Simulation summary

4H-silicon carbide, B-on-C substitution complexed with the H interstitial, most stable geometry for each charge state by DD-r2SCAN (remark: the pair may not be bound; its two charges lie on unlike sites or axes; not checked against measurements) -> trap level Et − Ev (0/-2) 3.01 eV, rate of change with pressure of ET − EV for the (0/-2) level 7 meV/GPa, ∂(E_CBM − ε(0/-2))/∂P -4 meV/GPa